According to PBEsol on HSE06 geometries, Pd_Al in wurtzite aluminium nitride (charge +1, spin 1, about C3v symmetry, nucleus: Al with 4 N at 1.87 to 1.89 Å, 3.18 Å from the atom with the most spin, mean of 6 alike) (remark: the isotropic part lacks core polarization) has a ²⁷Al Fermi contact coupling A_iso of 1.84 MHz and a b(²⁷Al) = (A_∥ − A_iso)/2 of 0.90 MHz.
According to DFT-HSE06, Hf on Al's site next to a vacancy of Al in α-Al2O3 [R-3c] (charge -3, spin 1/2, about C1 symmetry, nucleus: Al with 6 O at 1.85 to 2.01 Å, 3.62 Å from the atom with the most spin) (remark: the isotropic part lacks core polarization) has a ²⁷Al Fermi contact coupling A_iso of 30.3 MHz and a b(²⁷Al) = (A_∥ − A_iso)/2 of 1.51 MHz.